DFT results

The reaction Si-O + NH3 → Si-NH2 + H-O of one molecule with one Si-O bond in SiO$_{2}$ (amorphous, ordinary density, from bond switching) (at one 1.64 Å bond picked for a low product, with the attacked Si bonded to 4 O, and the leaving O to 2 Si at an angle of 143° to the bond, at the transition state) was studied in r2SCAN+rVV10 (remark: the glass is a bond-switching model), where its QTAIM charge of the attacked Si center equals 3.20 e, its partial charge (Bader) on the leaving O equals -1.56 e, its Bader charge on the N atom of the molecule equals -1.51 e and its net Bader charge on the transferring H equals 0.56 e.

Within r2SCAN+rVV10, the reaction Si-H + H2 → Si-H + H2 of one molecule with one Si-H bond in a-Si:H (10% H, H$_{12}$Si$_{108}$ cell) (at one 1.5 Å bond picked for a low product, with the attacked Si bonded to 1 H and 3 Si, and the leaving H to 1 Si, before the molecule comes) (remark: a learned potential made the glass) is found to have a QTAIM charge of the attacked Si center of 0.57 e and a partial charge (Bader) on the leaving H of -0.63 e.

Within r2SCAN+rVV10, the reaction Si-H + CH3OH → Si-OCH3 + H2 of one molecule with one Si-H bond in amorphous SiN:H containing 20 at.% hydrogen (modeled as Si$_{44}$N$_{62}$H$_{26}$) (at one 1.47 Å bond picked as typical, with the attacked Si bonded to H at 1.47, N at 1.69, N at 1.70 and N at 1.71 Å, and the leaving H to 1 Si, in the product) (remark: the glass is a bond-switching model) is found to have a QTAIM charge of the attacked Si center of 3.15 e and a Bader charge on the O atom of the molecule of -1.38 e.

Within r2SCAN+rVV10, the reaction Si-C + HF → Si-F + H-C of one molecule with one Si-C bond in amorphous SiCN:H dielectric whose H atomic fraction is 39% (represented by Si$_{36}$N$_{22}$C$_{28}$H$_{54}$) (molecule in place ahead of cleavage of one typical 1.89 Å bond, between the attacked Si center with 3 N and 1 C ligands and a leaving C connected to 2 H and 2 Si at 107, 110 and 115 degrees to that bond) (remark: the glass is a bond-switching model) is found to have a QTAIM charge of the attacked Si center of 2.99 e, a partial charge (Bader) on the leaving C of -1.43 e, a Bader charge on the F atom of the molecule of -0.80 e and a net Bader charge on the transferring H of 0.71 e.

The reaction Si-Si + HF → Si-F + H-Si of one molecule with one Si-Si bond in hydrogenated amorphous silicon carbide (SiC:H) with 42% H (modelled as Si40C44H60) (at one 2.4 Å bond picked as typical, with the attacked Si bonded to 1 H, 1 C and 2 Si, and the leaving Si to 3 C and 1 Si at angles of 89°, 111° and 119° to the bond, in the product) was studied in r2SCAN+rVV10 (remark: the glass is a bond-switching model), where its QTAIM charge of the attacked Si center equals 1.76 e, its partial charge (Bader) on the leaving Si equals 2.74 e, its Bader charge on the F atom of the molecule equals -0.88 e and its net Bader charge on the transferring H equals -0.69 e.

Within r2SCAN+rVV10, the reaction Si-O + HF → Si-F + H-O of one molecule with one Si-O bond in BSG (Si$_{30}$B$_{8}$O$_{72}$, B:Si = 4:15) (transition state for attack on a representative 1.63 Å Si–O bond, attacked Si coordinated by 4 O, leaving O by 2 Si at 126° to that bond) (remark: the glass is a bond-switching model; the highest of 2 saddles) is found to have a QTAIM charge of the attacked Si center of 3.27 e, a partial charge (Bader) on the leaving O of -1.56 e, a Bader charge on the F atom of the molecule of -0.81 e and a net Bader charge on the transferring H of 0.70 e.

The reaction Si-O + HF → Si-F + H-O of one molecule with one Si-O bond in non-crystalline Si$_{4}$O$_{5}$N$_{2}$ (at one 1.64 Å bond picked for a low transition state, with the attacked Si bonded to 3 O and 1 N, and the leaving O to 2 Si at an angle of 125° to the bond, before the molecule comes) was studied in r2SCAN+rVV10 (remark: a learned potential made the glass), where its QTAIM charge of the attacked Si center equals 3.23 e and its partial charge (Bader) on the leaving O equals -1.63 e.

The reaction Si-CH3 + H2 → Si-H + CH4 of one molecule with one Si-CH3 bond in p-OSG (SiCOH) with 2 CH3 per 3 Si (cell composition Si$_{27}$C$_{18}$O$_{45}$H$_{54}$) (at one 1.83 Å bond picked for a low product, with the attacked Si bonded to 3 O and 1 C, and the leaving C to 3 H and 1 Si at angles of 110°, 110° and 111° to the bond, before the molecule comes) was studied in r2SCAN+rVV10 (remark: the glass is a bond-switching model), where its QTAIM charge of the attacked Si center equals 3.16 e and its partial charge (Bader) on the leaving C equals -0.78 e.

Within r2SCAN+rVV10, the reaction Si-N + HF → Si-F + H-N of one molecule with one Si-N bond in non-crystalline Si$_{2}$N$_{2}$O (at one 1.63 Å bond picked for a low transition state, with the attacked Si bonded to 3 N and 1 O, and the leaving N to 2 Si at an angle of 126° to the bond, before the molecule comes) (remark: a learned potential made the glass) is found to have a QTAIM charge of the attacked Si center of 3.14 e and a partial charge (Bader) on the leaving N of -2.24 e.

Within r2SCAN+rVV10, the reaction Si-CH3 + HCl → Si-Cl + CH4 of one molecule with one Si-CH3 bond in methylated silica glass (SiCOH) with three Si atoms per methyl group (simulation cell Si$_{30}$C$_{10}$O$_{55}$H$_{30}$) (at one 1.84 Å bond picked for a low transition state, with the attacked Si bonded to 3 O and 1 C, and the leaving C to 3 H and 1 Si at angles of 111°, 111° and 111° to the bond, before the molecule comes) (remark: the glass is a bond-switching model) is found to have a QTAIM charge of the attacked Si center of 3.16 e and a partial charge (Bader) on the leaving C of -0.71 e.

Within r2SCAN+rVV10, the reaction Si-O + HF → Si-F + H-O of one molecule with one Si-O bond in borophosphosilicate glass with three B and two P to 14 Si (modelled as Si28B6P4O75) (at one 1.62 Å bond picked as typical, with the attacked Si bonded to 4 O, and the leaving O to 2 Si at an angle of 143° to the bond, in the product) (remark: the glass is a bond-switching model) is found to have a QTAIM charge of the attacked Si center of 3.27 e, a partial charge (Bader) on the leaving O of -1.47 e, a Bader charge on the F atom of the molecule of -0.86 e and a net Bader charge on the transferring H of 0.66 e.

The reaction Si-O + H2O → Si-OH + H-O of one molecule with one Si-O bond in amorphous silicon oxyfluoride (SiOF) whose F atomic fraction is 7% (represented by Si$_{36}$F$_{8}$O$_{68}$) (transition state for attack on a representative 1.62 Å Si–O bond, attacked Si coordinated by 4 O, leaving O by 2 Si at 150° to that bond) was studied in r2SCAN+rVV10 (remark: the glass is a bond-switching model), where its QTAIM charge of the attacked Si center equals 3.27 e, its partial charge (Bader) on the leaving O equals -1.53 e, its Bader charge on the O atom of the molecule equals -1.40 e and its net Bader charge on the transferring H equals 0.66 e.